Q: What does rev-vdW-DF2 give for SiMeCl3 adsorbed on bare W(110) (associative (non-dissociative) adsorption at 0.88 nm⁻²) (remark: at best metastable, as a reacted form is lower in r2SCAN+rVV10)?
A: The shortest bond from adsorbate Cl to surface W is 2.75 Å.